{"compound": "the reaction CH3C(NH)NH2* → CH3C(N)NH2* + H* on Al/Co-terminated CoAl(110)", "method": "harmonic transition-state theory on rev-vdW-DF2", "remark": "this method missed its lab check on barriers", "log10 of the forward rate constant in s⁻¹ (200 °C)": 9.8, "log10 of the forward rate constant in s⁻¹ (300 °C)": 10.4, "log10 of the forward rate constant in s⁻¹ (400 °C)": 10.9, "log10 of the backward rate constant in s⁻¹ (300 °C, per site at unit coverages)": 1.1, "log10 of the reaction probability per collision from the gas (300 °C)": 0.0}
{"compound": "conversion of the ring species cyclo[C(CHCH3)CHCHCHCHCH]* to cyclo[C(CHCH2)CHCHCHCHCH]* with release of H* onto Mo(110)", "method": "harmonic transition-state theory on optB88-vdW//rev-vdW-DF2", "remark": "the same calculation in rev-vdW-DF2 missed its lab check on barriers", "log10 of the forward rate constant in s⁻¹ (200 °C)": 9.9, "log10 of the forward rate constant in s⁻¹ (300 °C)": 10.5, "log10 of the forward rate constant in s⁻¹ (400 °C)": 10.8, "log10 of the backward rate constant in s⁻¹ (300 °C, per site at unit coverages)": 4.1}
{"compound": "SiHCl2* → SiCl2* + H* on the Si-terminated C54-TiSi2(111) surface", "method": "harmonic transition-state theory on rev-vdW-DF2", "remark": "this method missed its lab check on barriers", "log10 of the forward rate constant in s⁻¹ (200 °C)": 10.2, "log10 of the forward rate constant in s⁻¹ (300 °C)": 10.8, "log10 of the forward rate constant in s⁻¹ (400 °C)": 11.1, "log10 of the backward rate constant in s⁻¹ (300 °C, per site at unit coverages)": 9.5}
{"compound": "the reaction NH3* → NH2* + H* on Rh(111) precovered with 2.0 CH2CHCH2 per nm²", "system": "1.01 nm² cell", "method": "harmonic transition-state theory on RPBE//rev-vdW-DF2", "log10 of the forward rate constant in s⁻¹ (200 °C)": 0.6, "log10 of the forward rate constant in s⁻¹ (300 °C)": 2.7, "log10 of the forward rate constant in s⁻¹ (400 °C)": 4.3, "log10 of the backward rate constant in s⁻¹ (300 °C, per site at unit coverages)": 4.3, "log10 of the reaction probability per collision from the gas (300 °C, if the layer doesn't block it)": -10.4}
{"compound": "SiClF3(ads) → SiF3(ads) + Cl(ads) on Si-terminated RhSi(011) (MnP type, axes b < a < c)", "method": "harmonic transition-state theory on optB88-vdW//rev-vdW-DF2", "remark": "the same calculation in rev-vdW-DF2 missed its lab check on barriers", "log10 of the forward rate constant in s⁻¹ (200 °C)": 4.5, "log10 of the forward rate constant in s⁻¹ (300 °C)": 5.8, "log10 of the forward rate constant in s⁻¹ (400 °C)": 6.8, "log10 of the backward rate constant in s⁻¹ (300 °C, per site at unit coverages)": -4.3, "log10 of the reaction probability per collision from the gas (300 °C)": -6.7}
{"compound": "dissociation of adsorbed CH3N(CH2)NH2 into adsorbed CH3N(CH)NH2 and H on Ru(0001)", "method": "harmonic transition-state theory on optB88-vdW//rev-vdW-DF2", "remark": "the same calculation in rev-vdW-DF2 missed its lab check on barriers", "log10 of the forward rate constant in s⁻¹ (200 °C)": 8.2, "log10 of the forward rate constant in s⁻¹ (300 °C)": 9.1, "log10 of the forward rate constant in s⁻¹ (400 °C)": 9.7, "log10 of the backward rate constant in s⁻¹ (300 °C, per site at unit coverages)": 7.1}
{"compound": "reaction AlCpCl* → Al(Cp)* + Cl* on Al-terminated γ-TiAl(110)", "method": "harmonic transition-state theory on RPBE//rev-vdW-DF2", "log10 of the forward rate constant in s⁻¹ (200 °C)": 10.1, "log10 of the forward rate constant in s⁻¹ (300 °C)": 10.6, "log10 of the forward rate constant in s⁻¹ (400 °C)": 10.9, "log10 of the backward rate constant in s⁻¹ (300 °C, per site at unit coverages)": 10.9}
{"compound": "reaction Ni(tmeda)* → Ni* + tmeda* on Ni/Si-terminated NiSi(111)", "system": "tmeda: tetramethylethylenediamine", "method": "harmonic transition-state theory on rev-vdW-DF2", "remark": "this method missed its lab check on barriers", "log10 of the forward rate constant in s⁻¹ (200 °C)": 4.9, "log10 of the forward rate constant in s⁻¹ (300 °C)": 6.5, "log10 of the forward rate constant in s⁻¹ (400 °C)": 7.7, "log10 of the backward rate constant in s⁻¹ (300 °C, per site at unit coverages)": 10.2}
{"compound": "MoSi2(10-11) surface reaction SiHI* → SiI* + H* (hexagonal crystal structure, Si-terminated slab)", "method": "harmonic transition-state theory on r2SCAN+rVV10//rev-vdW-DF2", "remark": "the same calculation in rev-vdW-DF2 missed its lab check on barriers; the surface itself rearranges; no saddle was found on the path", "log10 of the forward rate constant in s⁻¹ (200 °C)": 12.2, "log10 of the forward rate constant in s⁻¹ (300 °C)": 12.4, "log10 of the forward rate constant in s⁻¹ (400 °C)": 12.6}
{"compound": "the reaction SiBr2N(CH3)2* → SiBrN(CH3)2* + Br* on Si-terminated tetragonal WSi2(112)", "method": "harmonic transition-state theory on optB88-vdW//rev-vdW-DF2", "remark": "the same calculation in rev-vdW-DF2 missed its lab check on barriers", "log10 of the forward rate constant in s⁻¹ (200 °C)": 11.3, "log10 of the forward rate constant in s⁻¹ (300 °C)": 11.5, "log10 of the forward rate constant in s⁻¹ (400 °C)": 11.7, "log10 of the backward rate constant in s⁻¹ (300 °C, per site at unit coverages)": 9.4}
{"compound": "elementary step Al(C2H5)Cl* + * → Al(C2H5)* + Cl* on Al3Ti(110) with Al termination", "method": "harmonic transition-state theory on rev-vdW-DF2", "remark": "this method missed its lab check on barriers", "log10 of the forward rate constant in s⁻¹ (200 °C)": 10.3, "log10 of the forward rate constant in s⁻¹ (300 °C)": 10.7, "log10 of the forward rate constant in s⁻¹ (400 °C)": 11.0, "log10 of the backward rate constant in s⁻¹ (300 °C, per site at unit coverages)": 12.5}
{"compound": "the reaction CCC* → C2* + C* on Ir(211)", "method": "harmonic transition-state theory on rev-vdW-DF2", "remark": "this method missed its lab check on barriers; the barrier may be too low, as DFT didn't follow the whole path", "log10 of the forward rate constant in s⁻¹ (200 °C)": -0.5, "log10 of the forward rate constant in s⁻¹ (300 °C)": 1.8, "log10 of the forward rate constant in s⁻¹ (400 °C)": 3.5, "log10 of the backward rate constant in s⁻¹ (300 °C, per site at unit coverages)": -4.7}
{"compound": "surface reaction Ta(NH3)Br2* → TaBr2* + NH3* on the N termination of ε-phase TaN(10-11)", "method": "harmonic transition-state theory on RPBE//rev-vdW-DF2", "log10 of the forward rate constant in s⁻¹ (200 °C)": 7.2, "log10 of the forward rate constant in s⁻¹ (300 °C)": 8.0, "log10 of the forward rate constant in s⁻¹ (400 °C)": 8.6, "log10 of the backward rate constant in s⁻¹ (300 °C, per site at unit coverages)": 4.2}
{"compound": "the reaction SiC* → C* + Si* on Si-terminated PtSi(011) (axes b < a < c)", "method": "harmonic transition-state theory on rev-vdW-DF2", "remark": "this method missed its lab check on barriers", "log10 of the forward rate constant in s⁻¹ (200 °C)": 0.8, "log10 of the forward rate constant in s⁻¹ (300 °C)": 3.0, "log10 of the forward rate constant in s⁻¹ (400 °C)": 4.5, "log10 of the backward rate constant in s⁻¹ (300 °C, per site at unit coverages)": 9.9}
{"compound": "the reaction Si2H6* → SiH3SiH2* + H* on Si-terminated TiSi(210) (axes b < c < a)", "method": "harmonic transition-state theory on optB88-vdW//rev-vdW-DF2", "remark": "the same calculation in rev-vdW-DF2 missed its lab check on barriers; an adsorbate has partly split; the barrier may be far too high, as the path may not begin at the reactant's lowest pose", "log10 of the forward rate constant in s⁻¹ (200 °C)": 9.5, "log10 of the forward rate constant in s⁻¹ (300 °C)": 10.3, "log10 of the forward rate constant in s⁻¹ (400 °C)": 10.8}
{"compound": "PH2* dissociation to PH* + H* on the IrAl(110) surface exposing both Al and Ir", "method": "harmonic transition-state theory on r2SCAN+rVV10//rev-vdW-DF2", "remark": "the same calculation in rev-vdW-DF2 missed its lab check on barriers; the saddle is mainly another motion than the bond's breaking", "log10 of the forward rate constant in s⁻¹ (200 °C)": 5.4, "log10 of the forward rate constant in s⁻¹ (300 °C)": 6.8, "log10 of the forward rate constant in s⁻¹ (400 °C)": 7.8, "log10 of the backward rate constant in s⁻¹ (300 °C, per site at unit coverages)": 5.2}
{"compound": "the reaction SiFI2* → SiFI* + I* on Ru/Si-terminated CsCl-type RuSi(110)", "method": "harmonic transition-state theory on r2SCAN+rVV10//rev-vdW-DF2", "remark": "the same calculation in rev-vdW-DF2 missed its lab check on barriers", "log10 of the forward rate constant in s⁻¹ (200 °C)": 9.1, "log10 of the forward rate constant in s⁻¹ (300 °C)": 9.8, "log10 of the forward rate constant in s⁻¹ (400 °C)": 10.2, "log10 of the backward rate constant in s⁻¹ (300 °C, per site at unit coverages)": 10.3}
{"compound": "Mo(NH)I3* → Mo(NH)I2* + I* on the Mo/N-terminated β-Mo2N(001) surface", "method": "harmonic transition-state theory on r2SCAN+rVV10//rev-vdW-DF2", "remark": "the same calculation in rev-vdW-DF2 missed its lab check on barriers; the program warned about an electronic state", "log10 of the forward rate constant in s⁻¹ (200 °C)": 12.5, "log10 of the forward rate constant in s⁻¹ (300 °C)": 12.4, "log10 of the forward rate constant in s⁻¹ (400 °C)": 12.4, "log10 of the backward rate constant in s⁻¹ (300 °C, per site at unit coverages)": 5.9}
{"compound": "surface reaction CH3CCH2(ads) + O(ads) → CH3CCH(ads) + OH(ads) on W(110)", "method": "harmonic transition-state theory on rev-vdW-DF2", "remark": "this method missed its lab check on barriers; a lower path, on which other bonds change too, may exist", "log10 of the forward rate constant in s⁻¹ (200 °C, per site at unit coverages)": 0.2, "log10 of the forward rate constant in s⁻¹ (300 °C, per site at unit coverages)": 2.5, "log10 of the forward rate constant in s⁻¹ (400 °C, per site at unit coverages)": 4.1, "log10 of the backward rate constant in s⁻¹ (300 °C, per site at unit coverages)": 1.8}
{"compound": "reaction Ti(CH3CH(CH3)O)3(NH2)* → Ti(CH3CH(CH3)OH)(CH3CH(CH3)O)2(NH)* on N/Ti-terminated TiN(100)", "method": "harmonic transition-state theory on optB88-vdW//rev-vdW-DF2", "remark": "the same calculation in rev-vdW-DF2 missed its lab check on barriers; no saddle, and the path may rise further", "log10 of the forward rate constant in s⁻¹ (200 °C)": -4.0, "log10 of the forward rate constant in s⁻¹ (300 °C)": -0.9, "log10 of the forward rate constant in s⁻¹ (400 °C)": 1.2, "log10 of the backward rate constant in s⁻¹ (300 °C)": 13.0}
{"compound": "the reaction MoOCl2* → MoCl2* + O* on Si-terminated Mo3Si(110)", "method": "harmonic transition-state theory on optB88-vdW//rev-vdW-DF2", "remark": "the same calculation in rev-vdW-DF2 missed its lab check on barriers", "log10 of the forward rate constant in s⁻¹ (200 °C)": 8.6, "log10 of the forward rate constant in s⁻¹ (300 °C)": 9.3, "log10 of the forward rate constant in s⁻¹ (400 °C)": 9.8, "log10 of the backward rate constant in s⁻¹ (300 °C, per site at unit coverages)": 9.8}
{"compound": "the reaction P(CH3)3* → P(CH3)2* + CH3* on Cu(111)", "method": "harmonic transition-state theory on RPBE//rev-vdW-DF2", "log10 of the forward rate constant in s⁻¹ (200 °C)": -6.2, "log10 of the forward rate constant in s⁻¹ (300 °C)": -2.9, "log10 of the forward rate constant in s⁻¹ (400 °C)": -0.5, "log10 of the backward rate constant in s⁻¹ (300 °C, per site at unit coverages)": 4.9, "log10 of the reaction probability per collision from the gas (300 °C)": -15.7}
{"compound": "elementary step CH3C(C)O* + * → CH3CC* + O* on RuAl(100) with Al termination", "method": "harmonic transition-state theory on rev-vdW-DF2", "remark": "this method missed its lab check on barriers", "log10 of the forward rate constant in s⁻¹ (200 °C)": -2.1, "log10 of the forward rate constant in s⁻¹ (300 °C)": 0.6, "log10 of the forward rate constant in s⁻¹ (400 °C)": 2.4, "log10 of the backward rate constant in s⁻¹ (300 °C, per site at unit coverages)": 2.4}
{"compound": "the reaction Al(CH3)2Br* → Al(CH3)2* + Br* on Al-terminated Al3Ta(110)", "method": "harmonic transition-state theory on optB88-vdW//rev-vdW-DF2", "remark": "the same calculation in rev-vdW-DF2 missed its lab check on barriers", "log10 of the forward rate constant in s⁻¹ (200 °C)": 8.2, "log10 of the forward rate constant in s⁻¹ (300 °C)": 8.9, "log10 of the forward rate constant in s⁻¹ (400 °C)": 9.4, "log10 of the backward rate constant in s⁻¹ (300 °C, per site at unit coverages)": 10.8, "log10 of the reaction probability per collision from the gas (300 °C)": 0.0}
{"compound": "dissociation of SiI2N(C(CH3)(NCH3))(CH3)* into SiIN(C(CH3)(NCH3))(CH3)* and I* on Si-terminated NiSi2(111)", "method": "harmonic transition-state theory on r2SCAN+rVV10//rev-vdW-DF2", "remark": "the same calculation in rev-vdW-DF2 missed its lab check on barriers; no saddle was found on the path", "log10 of the forward rate constant in s⁻¹ (200 °C)": 13.0, "log10 of the forward rate constant in s⁻¹ (300 °C)": 13.1, "log10 of the forward rate constant in s⁻¹ (400 °C)": 13.1, "log10 of the backward rate constant in s⁻¹ (300 °C, per site at unit coverages)": 8.2}
{"compound": "the reaction CH2* → CH* + H* on Si-terminated CoSi2(111)", "method": "harmonic transition-state theory on optB88-vdW//rev-vdW-DF2", "remark": "the same calculation in rev-vdW-DF2 missed its lab check on barriers", "log10 of the forward rate constant in s⁻¹ (200 °C)": -3.5, "log10 of the forward rate constant in s⁻¹ (300 °C)": -0.6, "log10 of the forward rate constant in s⁻¹ (400 °C)": 1.4, "log10 of the backward rate constant in s⁻¹ (300 °C, per site at unit coverages)": 6.3}